We ran r2SCAN on monoclinic Li2PuGeSe4 (P2/m) and found that its shortest Pu–Se bond length is 2.79 angstrom, its shortest Ge–Se bond length is 2.80 angstrom and its shortest Li–Se bond length is 2.82 angstrom.